DFT results

* product complex of the gas-phase protolysis Hf(N(CH3)2)4 + HCOOH → Hf(N(CH3)2)3(HCOO) + HN(CH3)2, spin multiplicity 1: PBE0-D3(BJ)//ωB97X-D3(BJ) (remark: not checked against measurements) ΔH(298 K) relative to separated reactants -172.9 kJ/mol
* the product complex of the gas-phase protolysis Ni(CH2CHCH2)Cp + CH3CH2OH → Ni(CH3CH2O)Cp + CH3CHCH2, singlet: ωB97M-V//ωB97X-D3(BJ) (remark: not checked against measurements) ΔH(298 K) relative to separated reactants -3.8 kJ/mol
* pre-reactive complex for gas-phase ligand exchange between Ta(CH3)3Cl2 and SiH3N(CH3)2 to give Ta(N(CH3)2)(CH3)2Cl2 and SiH3CH3, spin multiplicity 1: r²SCAN-D4//ωB97X-D3(BJ) (remark: not checked against measurements) ΔH(298 K) relative to separated reactants -7.9 kJ/mol
* reactant complex (RC) for the ligand-exchange reaction MoH2Cl3 + AlH3 → MoH3Cl2 + AlH2Cl in the gas phase, S = 1/2: PW6B95-D3(BJ)//ωB97X-D3(BJ) (remark: not checked against measurements) ΔH(298 K) relative to separated reactants -93.4 kJ/mol
* pre-reaction complex of the gas-phase oxidative addition Co(CO)2(NO) + HBr → CoHBr(CO)2(NO), spin multiplicity 1: PBE0-D3(BJ)//ωB97X-D3(BJ) (remark: not checked against measurements; spin-contaminated) ΔH(298 K) relative to separated reactants -38.7 kJ/mol
* product complex of the gas-phase ligand exchange Sb(N(CH3)2)3 + AlCl3 → Sb(N(CH3)2)2Cl + Al(N(CH3)2)Cl2, spin multiplicity 1: r²SCAN-D4//ωB97X-D3(BJ) (remark: not checked against measurements) ΔH(298 K) relative to separated reactants -202.0 kJ/mol
* product complex (PC) of the gas-phase protolysis reaction PtF6 + CH3CH(CH3)OH → Pt(CH3CH(CH3)O)F5 + HF, multiplicity = 3: ωB97M-V//ωB97X-D3(BJ) (remark: not checked against measurements; strong spin-orbit coupling is left out) ΔH(298 K) relative to separated reactants -201.3 kJ/mol
* the reactant complex of the gas-phase protolysis Ta(CH3)3Cl2 + CH3CH2OH → Ta(CH3CH2O)(CH3)3Cl + HCl, singlet: ωB97M-V//ωB97X-D3(BJ) (remark: not checked against measurements) ΔH(298 K) relative to separated reactants -37.6 kJ/mol
* reactant adduct in the vapor-phase protolysis step Ga(C2H5)(OH)2 + H2O → Ga(OH)3 + C2H6, spin multiplicity 1: PBE0-D3(BJ)//ωB97X-D3(BJ) (remark: not checked against measurements) ΔH(298 K) relative to separated reactants -55.5 kJ/mol
* reactant complex of the gas-phase ligand exchange Pt(CH3)3Cp + AlCl3 → Pt(CH3)3Cl + AlCpCl2, spin multiplicity 1: PW6B95-D3(BJ)//ωB97X-D3(BJ) (remark: not checked against measurements) ΔH(298 K) relative to separated reactants -68.7 kJ/mol
* reactant adduct in the vapor-phase protolysis step InFI2 + HI → InI3 + HF, spin multiplicity 1: r²SCAN-D4//ωB97X-D3(BJ) (remark: not checked against measurements) ΔH(298 K) relative to separated reactants -33.3 kJ/mol
* product complex of the gas-phase protolysis MgCp2 + HCl → MgCpCl + CpH, spin multiplicity 1: r²SCAN-D4//ωB97X-D3(BJ) (remark: not checked against measurements) ΔH(298 K) relative to separated reactants -78.0 kJ/mol
* reactant complex (RC) for the ligand-exchange reaction AlHCl2 + BH3 → AlH2Cl + BH2Cl in the gas phase, spin multiplicity 1: PW6B95-D3(BJ)//ωB97X-D3(BJ) (remark: not checked against measurements) ΔH(298 K) relative to separated reactants -157.8 kJ/mol
* reactant adduct in the vapor-phase protolysis step Ta(CH3O)4(NH2) + NH3 → Ta(CH3O)3(NH2)2 + CH3OH, spin multiplicity 1: PW6B95-D3(BJ)//ωB97X-D3(BJ) (remark: not checked against measurements) ΔH(298 K) relative to separated reactants -46.1 kJ/mol
* product complex of the gas-phase reaction MoH2Cp2 + Si(OH)3(Si(OH)3) → MoH(Si(OH)3)Cp2 + SiH(OH)3, singlet; second reactant: a molecular model of an oxygen vacancy, which is an Si-Si bond; surface modeled: silica: PW6B95-D3(BJ)//ωB97X-D3(BJ) (remark: not checked against measurements) ΔH(298 K) relative to separated reactants -115.7 kJ/mol
* product complex of the gas-phase ligand exchange Rh(acac)(cod) + AlI3 → Rh(cod)I + Al(acac)I2, singlet; acac: acetylacetonate, cod: 1,5-cyclooctadiene: PW6B95-D3(BJ)//ωB97X-D3(BJ) (remark: not checked against measurements) ΔH(298 K) relative to separated reactants -254.1 kJ/mol